With r2SCAN, we obtain for Hg₃ZnS₂Te₂ (space group No. 25) an enthalpy of formation of -0.31 eV/atom.
With PBEsol, we obtain for RuAu (space group No. 129) (at the lattice parameters of NiAu) an average nearest-neighbor distance of 2.586 Å and a ⟨d⟩ from the Ru site to its 13 NNs of 2.714 Å.
Calculations on Cu2HgTe2 (space group Pmmn) with PBEsol (remark: doubtful) yield a DOS within ~0.2 eV of EF of 0.370 states/eV per atom.
With HSE06, we obtain for VAl₂W₃ (space group No. 123) a DOS within ~0.2 eV of EF of 0.570 states/eV per atom.
Calculations on AgCuIn₂S₂Te₂ (space group No. 5) with PBEsol yield a shear modulus (VRH average) of 17.91 GPa, a modulus of elasticity (Hill average) of 48.56 GPa, a max. Γ phonon freq. (computed cell) of 279.9 cm⁻¹, a VRH Poisson's ratio of 0.356, a speed of sound (longitudinal, polycrystalline) of 3.760 km/s and a transverse acoustic velocity vT in polycrystalline form of 1.779 km/s.
With LDA, we obtain for Ti₃Ru (space group No. 223) a computed energy gap of 0.00 eV.
Calculations on LaYSbBi (space group No. 8) with HSE06 yield a volume per atom of 33.0 Å³ per atom.
With SevenNet-l3i5 (machine-learned potential), we obtain for Nb₅Cr (space group No. 65) (-1.2% equibiaxial strain in (010)) an E_strained − E_unstrained of 2.699 meV/atom and a mean in-plane stress σ∥ (positive = tensile) of -2.023 GPa.